## Nb [Im-3m, no. 229], free-standing 1.17 nm thick (110) film, 5 monolayers
r2SCAN results
density of states at the Fermi level: 1.28 states/(eV atom)

## CoCp(CO) adsorbed on Co(0001)
optB88-vdW//rev-vdW-DF2 results
remark: the same calculation in rev-vdW-DF2 missed its lab check
formation energy (against Co(s), CH4(g), H2O(g) and H2(g)): 5.86 eV